Compound & System & Theory & Remark & C 1s core-electron binding energy (CEBE) from E$_{F}$ on a scale anchored to one measured line [eV] \\
\hline
pristine W(110) & C atom (in C6H15NSi; bonded to 2 H and C, and to 2 W of the surface) of reacted SiH3(NiPr2) (split into C6H16NSi (on W) and H (on W)), adsorbed at a surface density of 0.88 × 10¹⁴ per cm² & PBEsol ΔSCF on r²SCAN+rVV10 geometries & its lab check passed, but had no case like this; other products may be lower & 284.10 \\
(0001) face of ruthenium with 25% of its hcp hollows filled by oxygen in a 2×2 superstructure & C atom (bonded to 3 H and C) of intact adsorbed EtI, adsorbed at a surface density of 0.99 × 10¹⁴ per cm² & PBEsol ΔSCF on r²SCAN+rVV10 geometries & its lab check passed, but had no case like this & 284.70 \\